Simulation summary

According to r2SCAN+U+rVV10, tetragonal TiWO2(PO4)2 [P4/n] has a theoretical density of 4.80 g/cm³ and an E_hull (compound itself excluded from the hull) of 10 meV/atom. At the r2SCAN+rVV10 level, monoclinic thallium indium disulfide shows a theoretical density of 5.90 g/cm³, an E_hull (compound itself excluded from the hull) of 35 meV/atom and an E_coh of 3.47 eV atom⁻¹. According to DFT-PBEsol, cubic La4Ni3 [I-43d] has a theoretical density of 7.36 g/cm³, an E_hull (compound itself excluded from the hull) of 44 meV/atom and a total density of states (TDOS) at EF of 1.14 per eV per atom. At the DFT-r2SCAN level, orthorhombic Ni6SnSb [Pmm2] shows a theoretical density of 9.82 g/cm³, an E_hull (compound itself excluded from the hull) of 22 meV/atom, an E_coh of 4.30 eV atom⁻¹ and a total density of states (TDOS) at EF of 0.63 per eV per atom. At the r2SCAN+rVV10 level, Li2SnI4 [R-3m] shows a theoretical density of 4.23 g/cm³, an E_hull (compound itself excluded from the hull) of 18 meV/atom and an E_coh of 2.78 eV atom⁻¹. At the r2SCAN+U level, rhombohedral samarium cobaltite [R-3c] (no spin) shows a theoretical density of 8.16 g/cm³. Measurements on SmCoO3 (perovskite, Pnma) find a density of 8.04 g/cm³ (from unit-cell volume). According to DFT-r2SCAN, tetragonal Ta8SbSe [P42/mmc] has a theoretical density of 15.31 g/cm³, an E_hull (compound itself excluded from the hull) of 180 meV/atom, an E_coh of 6.95 eV atom⁻¹ and a total density of states (TDOS) at EF of 0.38 per eV per atom. At the DFT-r2SCAN level, monoclinic Zn4Ta2O9 [C2/c] shows a theoretical density of 7.24 g/cm³, an E_hull (compound itself excluded from the hull) of 19 meV/atom and an E_coh of 5.47 eV atom⁻¹. According to r2SCAN+rVV10, tetragonal Pb15TcO16 [P4mm] has a theoretical density of 9.09 g/cm³, an E_hull (compound itself excluded from the hull) of 55 meV/atom and an E_coh of 4.28 eV atom⁻¹. At the DFT-r2SCAN level, tetragonal Ba3Si2O5Br4 [P4212] shows a theoretical density of 3.92 g/cm³, an E_hull (compound itself excluded from the hull) of 44 meV/atom and an E_coh of 5.34 eV atom⁻¹. At the DFT-r2SCAN level, hexagonal RaTcO3 [P63/mmc] shows a theoretical density of 8.53 g/cm³, an E_hull (compound itself excluded from the hull) of -93 meV/atom and an E_coh of 5.57 eV atom⁻¹. According to DFT-r2SCAN, orthorhombic InGaO3 [Pnma] has a theoretical density of 7.35 g/cm³ and an E_coh of 4.66 eV atom⁻¹. At the PBE0 level, monoclinic Ca16BiSi7O31F [Cm] shows a theoretical density of 3.29 g/cm³ and an E_hull (compound itself excluded from the hull) of 23 meV/atom. According to DFT-r2SCAN, orthorhombic MgHf3Zn2Al18 [Pmm2] has a theoretical density of 4.94 g/cm³, an E_hull (compound itself excluded from the hull) of 48 meV/atom, an E_coh of 3.87 eV atom⁻¹ and a total density of states (TDOS) at EF of 0.34 per eV per atom. According to DFT-r2SCAN, Hf4Cu3Sb [I4/mmm] has a theoretical density of 10.86 g/cm³, an E_hull (compound itself excluded from the hull) of 166 meV/atom, an E_coh of 5.13 eV atom⁻¹ and a total density of states (TDOS) at EF of 0.54 per eV per atom. According to DFT-r2SCAN, orthorhombic Ca4H5(NH)(NH2) [Pmc21] has a theoretical density of 1.89 g/cm³, an E_hull (compound itself excluded from the hull) of 87 meV/atom and an E_coh of 3.26 eV atom⁻¹.